RPBE gives Ag substituting for Al at the (112)[1-10] symmetric tilt grain boundary in θ-CuAl2 (1.21 solute atoms per nm²) (remark: not checked against measurements; may include another fault beside the boundary; a lower structure may exist) an E_seg (best site, relative to the matching site in bulk CuAl2, negative if bound) of -0.54 eV.